CrAl2, film, in (001) orientation,, approx. thickness 12 Å, Ga instead of the outermost Al by DFT (PBEsol) => electronic DOS in a window of about ±0.2 eV centered on the Fermi energy 0.634 states/eV per atom, spin polarisation in the vicinity of the Fermi level 26.05 %, largest local magnetic moment (spin contribution) 3.018 μB